DFT results

Task: estimate the DFT (PBEsol) result for BeCo3O4 (I-42m) (remark: not the ground state).
Answer: ΔE$_f$ -1.19 eV/atom

Task: estimate the DFT (r2SCAN) result for GeHf$_5$N$_8$ (#6) (remark: doubtful: it includes the strain energy of another functional's geometry).
Answer: ΔE$_f$ -1.42 eV/atom